First-principles data

Compound	Symmetry	System	Method	Net spin on all the Ga atoms [electrons]	Net spin on all the H atoms [electrons]	Net spin on all the O atoms [electrons]	Net spin on all the Zn atoms [electrons]
β-Ga₂O₃	No. 12	Zn–H complex (Zn_Ga–Hᵢ), q = +1, S = 1/2, 4-fold coordinated Ga site with a mean O–Ga distance of 1.84 Å, approximate C1 symmetry	PBEsol on HSE06 geometries	-0.01	0.00	1.00	0.01